Rb2CdF2Cl2 in I4/mmm, (100) surface, 9.1 Å film by HSE06 => ionization energy 7.08 eV
In2Ti2O7 (110) surface in C2/m, #12, d_slab = 10.4 Å by r2SCAN => ionization energy 7.38 eV
FrAgS (100) surface in Cmcm, #63, d_slab = 10.7 Å by r2SCAN+SOC => ionization energy 4.25 eV
FeBi2F8 in C2/m, (010) surface, 7.3 Å film by PBEsol => ionization energy 3.95 eV
Pb2SSe in Fmmm, (100) surface, 10.6 Å film by r2SCAN+rVV10 => ionization energy 4.52 eV
CdI2, 2D sheet by LDA => ionization energy 6.39 eV
SnPtS2Se2 in Cm, #8, 2D sheet, 4-layer by r2SCAN+D3(BJ)-ATM+SOC (remark: doubtful) => ionization energy 4.72 eV
Al6P5Sb in C2, (100) surface, 17.7 Å film by HISS => ionization energy 6.03 eV
ScTlGeCl6 (11-20) surface in P312, #149, d_slab = 10.0 Å by r2SCAN => ionization energy 6.93 eV
Ca2CdBi2 (100) surface in Cmc21, #36, d_slab = 4.7 Å by HSE03+SOC => ionization energy 4.24 eV
MgCd2Se3 (10-10) surface in P-3m1, #164, d_slab = 6.8 Å by PBEsol => ionization energy 4.67 eV
MgPbSnS3 (11-20) surface in P3m1, #156, d_slab = 4.0 Å by HSE06 => ionization energy 5.53 eV